According to DFT-PBE, Ni6Fe5Mn in P4/mmm has a net moment of 1.50 μB per atom. According to PBE+U, Fe3MgRb4F12 in C222 has a net moment of 0.60 μB per atom. At the DFT-PBEsol level, GaCr2AuO4 in C2/m ((001) biaxial strain, ε = -1%) (remark: not the ground state) shows a net moment of 0.72 μB per atom. At the DFT-r2SCAN level, lithiophilite (MnLiPO4) (+3% [001] uniaxial strain, lateral dimensions fixed) (remark: not the ground state) shows a net moment of 0.71 μB per atom. At the PBE+U level, CrCuF5 in Pnma shows a net moment of 0.57 μB per atom. According to DFT-PBE, rutile MnO2 ((100) biaxial strain, ε = -1%) has a net moment of 0.00 μB per atom. At the DFT-PBE level, Li4VO4 in I-4 shows a net moment of 0.11 μB per atom. According to HSEsol, BaCr2Bi2O in P4/mmm has a net moment of 1.01 μB per atom.